[DFT-r2SCAN] K2PtH6 [Fm-3m]: minimum directional electron effective mass = 0.58 m0, effective electron mass m_n* in the direction of largest mass = 0.58 m0, conduction-band density of states effective mass = 1.18 m0, energy of the next band above the CBM at the same k-point, relative to the CBM = 3.09 eV, closest approach in energy of the next band to the lowest conduction band in the vicinity of the CBM = 2.84 eV, minimum eigenvalue of the hole effective-mass tensor = 4.23 m0
[DFT-PBEsol] Ga2SnO4 [Ama2]: minimum directional electron effective mass = 0.81 m0, effective electron mass m_n* in the direction of largest mass = 1.35 m0, conduction-band density of states effective mass = 1.43 m0, energy of the next band above the CBM at the same k-point, relative to the CBM = 0.59 eV, closest approach in energy of the next band to the lowest conduction band in the vicinity of the CBM = 0.34 eV, minimum eigenvalue of the hole effective-mass tensor = 1.59 m0
[a calculation of effective masses (r2SCAN on PBE0's structure, without spin-orbit coupling)] ferroelectric LiNbO3 [R3c]: minimum directional electron effective mass = 1.28 m0, effective electron mass m_n* in the direction of largest mass = 2.06 m0, conduction-band density of states effective mass = 9.19 m0, energy of the next band above the CBM at the same k-point, relative to the CBM = 0.54 eV, closest approach in energy of the next band to the lowest conduction band in the vicinity of the CBM = 0.00 eV, average hole effective mass = 3.76 m0
[DFT-r2SCAN] RbHg2AsBr2 [P-4m2]: minimum directional electron effective mass = 0.11 m0, effective electron mass m_n* in the direction of largest mass = 0.27 m0, conduction-band density of states effective mass = 0.14 m0, energy of the next band above the CBM at the same k-point, relative to the CBM = 2.28 eV, closest approach in energy of the next band to the lowest conduction band in the vicinity of the CBM = 2.18 eV, energy of the lowest opposite-spin conduction state above the conduction band minimum = 0.00 eV
[DFT-r2SCAN] B2SeS [P3m1]: minimum directional electron effective mass = 0.35 m0, effective electron mass m_n* in the direction of largest mass = 1.37 m0, conduction-band density of states effective mass = 3.15 m0, energy of the next band above the CBM at the same k-point, relative to the CBM = 0.91 eV, closest approach in energy of the next band to the lowest conduction band in the vicinity of the CBM = 0.54 eV, minimum eigenvalue of the hole effective-mass tensor = 0.32 m0
[DFT-r2SCAN] Si3AsP2Cl3 [P31m]: minimum directional electron effective mass = 0.23 m0, effective electron mass m_n* in the direction of largest mass = 4.92 m0, conduction-band density of states effective mass = 2.69 m0, energy of the next band above the CBM at the same k-point, relative to the CBM = 0.99 eV, closest approach in energy of the next band to the lowest conduction band in the vicinity of the CBM = 0.53 eV, minimum eigenvalue of the hole effective-mass tensor = 0.59 m0
[DFT-PBE] AgZnPS4 [I-4]: minimum directional electron effective mass = 0.32 m0, effective electron mass m_n* in the direction of largest mass = 0.47 m0, conduction-band density of states effective mass = 0.34 m0, energy of the next band above the CBM at the same k-point, relative to the CBM = 0.99 eV, closest approach in energy of the next band to the lowest conduction band in the vicinity of the CBM = 0.89 eV, minimum eigenvalue of the hole effective-mass tensor = 0.79 m0